* PdAu2Sn4 (space group C2/m), (110) surface, 11.7 Å film: r²SCAN+D3(BJ)-ATM electronic density of states near the Fermi level (within about 0.2 eV) 0.397 states/eV per atom
* α-ZrSi (space group Pnma), (110) surface, 5.0 Å film: PBEsol electronic density of states near the Fermi level (within about 0.2 eV) 0.579 states/eV per atom
* rock-salt americium monophosphide(110) surface, 10.0 Å thick film: PBEsol electronic density of states near the Fermi level (within about 0.2 eV) 1.487 states/eV per atom, spin polarisation of the electronic states near the Fermi level 92.59 %, highest spin moment of any atom 5.964 Bohr magnetons
* ScNi3Ga2(10-10) surface (space group P6_3/mmc), 7.0 Å thick film: PBEsol electronic density of states near the Fermi level (within about 0.2 eV) 0.789 states/eV per atom
* Ti2NbSi6(001) surface (space group C222), 13.1 Å thick film: rev-vdW-DF2 electronic density of states near the Fermi level (within about 0.2 eV) 0.567 states/eV per atom
* BaYCo4P4 (space group P4/mmm), (101) surface, 3.5 Å film: r2SCAN electronic density of states near the Fermi level (within about 0.2 eV) 0.468 states/eV per atom, spin polarisation of the electronic states near the Fermi level -22.64 %, highest spin moment of any atom 1.176 Bohr magnetons
* In3NSb2(100) surface (space group I-4m2), 6.3 Å thick film: PBEsol electronic density of states near the Fermi level (within about 0.2 eV) 0.285 states/eV per atom
* Pd2InAl (space group P4/mmm): r2SCAN electronic density of states near the Fermi level (within about 0.2 eV) 0.314 states/eV per atom
* Fe4IrAl5, (110) film, about 8 Å thick: PBEsol electronic density of states near the Fermi level (within about 0.2 eV) 0.840 states/eV per atom, spin polarisation of the electronic states near the Fermi level -53.56 %, highest spin moment of any atom 1.998 Bohr magnetons
* SrSn4 (space group Cmcm), (110) surface, 4.6 Å film: HSE06 electronic density of states near the Fermi level (within about 0.2 eV) 0.301 states/eV per atom
* potassium hexachlorotechnetate(IV), (111)-oriented slab, t ≈ 11 Å, outermost K atoms replaced with Rb: vdW-DF3-opt1 electronic density of states near the Fermi level (within about 0.2 eV) 1.282 states/eV per atom
* V4Co5 (space group I4/mmm): r2SCAN electronic density of states near the Fermi level (within about 0.2 eV) 1.097 states/eV per atom